Computed values

When a Si vacancy with added 3 H near the interface of HfO2/SiO2 on Si0.75Ge0.25(001) strained to Si (3.1 Å into the Si0.75Ge0.25 from interface 1, the upper (001) face of Si0.75Ge0.25 against SiO2) is calculated with r²SCAN (remark: one site in one model; not checked against measurements), the binding energy (positive if bound) relative to 3 free H atoms (charge +1 before and after) is 9.53 eV, the binding energy (positive if bound) relative to 3 free H atoms (charge 0 before and after) is 9.35 eV and the binding energy (positive if bound) relative to 3 free H atoms (Fermi level at the VBM of Si0.75Ge0.25) is 9.35 eV.
We ran r²SCAN on a silicon vacancy with 3 added hydrogen atoms near the interface of Si$_{3}$N$_{4}$ on silicon(001) (1.2 Å from interface 1 on the Si side) (remark: one site in one model; includes a wider rearrangement of the stack; the carrier is trapped on other atoms nearby; not checked against measurements) and found that its binding energy (positive if bound) relative to 3 free H atoms (charge -1 before and after) is 8.00 eV, its binding energy (positive if bound) relative to 3 free H atoms (Fermi level at mid-gap of Si) is 8.20 eV and its binding energy (positive if bound) relative to 3 free H atoms (Fermi level at the CBM of Si) is 8.00 eV.
We ran r²SCAN on a Ge vacancy with added 3 H near the interface of pseudomorphic Si0.5Ge0.5 on Si(001) (3.5 Å into the Si0.5Ge0.5 from interface 1) (remark: one site in one model; not checked against measurements) and found that its binding energy (positive if bound) relative to 3 free H atoms (charge -1 before and after) is 8.34 eV, its binding energy (positive if bound) relative to 3 free H atoms (Fermi level at mid-gap of Si0.5Ge0.5) is 8.33 eV and its binding energy (positive if bound) relative to 3 free H atoms (Fermi level at the CBM of Si0.5Ge0.5) is 8.12 eV.